First-principles data

cyclo[C(CHCH3)CHCHCHCH](ads) + O(ads) → cyclo[C(CHCH2)CHCHCHCH](ads) + OH(ads) on Rh(211) / RPBE//rev-vdW-DF2 (remark: not checked against measurements) / reaction energy with each species adsorbed separately -0.48 eV
gaseous BH2(NEtMe), name: (ethylmethylamino)borane / ωB97M-V without VV10//ωB97X-D3(BJ) (remark: not checked against measurements) / mean static electronic polarizability ⟨α⟩ 9.48 Å3